Simulation summary

Ir₇Rh (#225) / r²SCAN / calculated density 21.25 g cm⁻³ / signed distance to the hull of all other phases (positive above) 3 meV atom⁻¹ / E_coh per atom 6.92 eV per atom / electronic DOS g(EF) 0.92 per eV per atom
Mn₆GeSi (#123), (100) slab / r²SCAN / surface formation energy 1.9 J/m2